Computed values

r2SCAN+rVV10 gives BaSbSe2F in P-1 an effective mass of holes in a direction inclined at 9° to [1−10] of 1.9 mₑ, an effective mass of holes in a direction inclined at 8° to [110] of 2.6 mₑ and an effective mass of holes along c* of 19 mₑ.